r2SCAN with HSE06 band edges gives a Si atom occupying an As lattice site ($\mathrm{Si_{As}}$) in orthorhombic SbO(AsO$_4$) (P2$_1$2$_1$2$_1$) (remark: further charges may be stable) a transition level above valence band (0/-1) of 1.53 eV and a transition level below conduction band (0/-1) of 2.44 eV.

r2SCAN+rVV10 with HSE06 band edges predicts that antisite S on the W sublattice ($\mathrm{S_{W}}$) in tungstenite (WS$_2$) (P6$_3$/mmc) has a transition level above valence band (0/-1) of 0.86 eV, a transition level below conduction band (0/-1) of 0.80 eV, a transition level above valence band (-1/-2) of 1.56 eV and a transition level below conduction band (-1/-2) of 0.10 eV.

r2SCAN+rVV10 with HSE06 band edges gives antisite As on the Si sublattice ($\mathrm{As_{Si}}$) in cubic SiAs$_4$Se$_8$ (F-43m) a transition level above valence band (+1/-1) of 0.22 eV and a transition level below conduction band (+1/-1) of 0.81 eV.

r2SCAN with HSE06 band edges gives H at an interstitial site ($\mathrm{H_{i}}$) in Ruddlesden-Popper Sr$_2$SnO$_4$ (I4/mmm) a transition level above valence band (+1/-1) of 3.40 eV and a transition level below conduction band (+1/-1) of 1.11 eV.

HSE predicts that the P–Ti complex ($\mathrm{P_{Si}}$–$\mathrm{Ti_{Hf}}$) in zircon-type HfSiO$_4$ (remark: P_Si–Ti_Hf(-5) may not be converged) has a transition level above valence band (-3/-5) of 6.93 eV and a transition level below conduction band (-3/-5) of 0.31 eV.

DD-RSH-CAM gives P on S's site in Ge2S3 (Pnma) (site 4c at 0.03 0.25 0.4) a transition level above valence band (+1/-1) of 0.31 eV and a transition level below conduction band (+1/-1) of 0.79 eV.

r2SCAN+rVV10 with HSE06 band edges gives N on Se's site in Ag2In2TeSe3 (C2) (site 2b at 0 0.76 0.5) a transition level above valence band (0/-1) of 0.05 eV and a transition level below conduction band (0/-1) of 0.88 eV.

r2SCAN+rVV10 with HSE06 band edges gives a Tm atom occupying a Zn lattice site ($\mathrm{Tm_{Zn}}$) in monoclinic MgZn$_2$Te$_3$ (Cc) (4a site at (0.0, 0.25, 0.5)) (remark: 4f levels left out) a transition level above valence band (+1/-1) of 2.00 eV and a transition level below conduction band (+1/-1) of 0.59 eV.

HSE gives N on O's site in CaAl4O7 (C2/c) (site 8f at 0.19 0.44 0.08) a transition level above valence band (0/-1) of 2.37 eV and a transition level below conduction band (0/-1) of 3.46 eV.

PBE0 predicts that the Hf–F complex ($\mathrm{Hf_{Zr}}$–$\mathrm{F_{i}}$) in monoclinic ZrO$_2$ (P2$_1$/c) (remark: Hf_Zr–F_i(+1) can rearrange into a lower defect; Hf_Zr–F_i can rearrange into a lower defect) has a transition level above valence band (+1/0) of 1.04 eV.

HSE gives a C atom occupying an O lattice site ($\mathrm{C_{O}}$) in monoclinic AgSO$_3$F (P2$_1$) a transition level above valence band (+1/0) of 0.65 eV, a transition level below conduction band (+1/0) of 3.74 eV, a transition level above valence band (0/-1) of 2.62 eV, a transition level below conduction band (0/-1) of 1.77 eV, a transition level above valence band (-1/-2) of 3.84 eV and a transition level below conduction band (-1/-2) of 0.56 eV.

r2SCAN+rVV10 with HSE06 band edges predicts that P on Zn's site in Sr2ZnP2 (Cmc21) (remark: further charges may be stable) has a transition level above valence band (+2/+1) of 0.14 eV, a transition level below conduction band (+2/+1) of 1.40 eV, a transition level above valence band (+1/0) of 0.58 eV, a transition level below conduction band (+1/0) of 0.96 eV, a transition level above valence band (0/-1) of 0.62 eV and a transition level below conduction band (0/-1) of 0.93 eV.